DFT results

crystal; symmetry; case; method; remark; result
Nb5TiC2N4; P1; B incorporated on the C sublattice (BC) (next to 6 Nb), on 1 of 8 sublattice sites; r2SCAN+D3(BJ)-ATM; -; density of states within about 0.4 eV of the Fermi level 0.376 states/eV per atom
Sn3Ge4Si5; P1; neutral vacant Ge site (VGe) (site 1 of 4), periodic cell with 24 atoms; HSE06; -; density of states within about 0.4 eV of the Fermi level 0.138 states/eV per atom
Al2NbHf3C2; P3m1; Pb incorporated on the Al sublattice (PbAl) (next to 6 Al, 3 Hf and 3 Nb), on 1 of 8 sublattice sites; MS-B86bl; -; density of states within about 0.4 eV of the Fermi level 0.308 states/eV per atom
Sn5Se7; C2/m; Bi incorporated on the Sn sublattice (BiSn) (site 3 of 3), 20% Bi doping; WC; -; density of states within about 0.4 eV of the Fermi level 0.328 states/eV per atom
TaCu2Zn3; P4/mmm; -; HISS; -; density of states within about 0.4 eV of the Fermi level 0.254 states/eV per atom
AlYLaMg; F-43m; Ba incorporated on the La sublattice (BaLa), on 1 of 8 sublattice sites; r²SCAN; -; density of states within about 0.4 eV of the Fermi level 0.619 states/eV per atom
Pt3Ba2; C2/c; neutral Pt interstitial (Pt_i), periodic cell with 30 atoms; PBEsol; -; density of states within about 0.4 eV of the Fermi level 0.359 states/eV per atom
AlB2-type WB2; P6/mmm; -; PBEsol; -; density of states within about 0.4 eV of the Fermi level 0.447 states/eV per atom
Zn2Cu9Ge; P4/mmm; neutral vacant Cu site (VCu) (site 3 of 4), periodic cell with 48 atoms; HSE06; -; density of states within about 0.4 eV of the Fermi level 0.224 states/eV per atom
Ga7InBa2; P-4m2; neutral vacant Ga site (VGa) (site 2 of 5), periodic cell with 30 atoms; HSE06; -; density of states within about 0.4 eV of the Fermi level 0.243 states/eV per atom
Mn4YLaSi4; P4/mmm; vanadium incorporated on the Mn sublattice, on 1 of 12 sublattice sites; r²SCAN; doubtful: the cells may be in different spin or electronic states, so their differences needn't come from the stated change; "density of states within about 0.4 eV of the Fermi level 0.550 states/eV per atom; spin polarisation near the Fermi level -32.97 %; net spin moment of the cell 36.45 μB; largest spin moment on one atom 3.647 μB"
Cd2NaCsSb2; P-3m1; -; PBEsol; -; density of states within about 0.4 eV of the Fermi level 0.134 states/eV per atom
Mg4BC; P3m1; -; r²SCAN; -; "density of states within about 0.4 eV of the Fermi level 0.267 states/eV per atom; shear modulus (Hill average) 47.57 GPa; Young's modulus (Hill average) 118.6 GPa; Poisson's ratio (Hill average) 0.246; longitudinal speed of sound in a polycrystal 7.908 km/s; transverse speed of sound in a polycrystal 4.589 km/s"
SrAl3Si; I4mm; Sb substituting for Si, 1 in 5; r²SCAN; -; density of states within about 0.4 eV of the Fermi level 0.388 states/eV per atom
GaNi4Sc; F-43m; neutral vacant Ni site (VNi), periodic cell with 24 atoms; LDA; -; density of states within about 0.4 eV of the Fermi level 0.794 states/eV per atom
Sn4Cu3AgNi8; P4/mmm; -; HSE06; -; density of states within about 0.4 eV of the Fermi level 0.364 states/eV per atom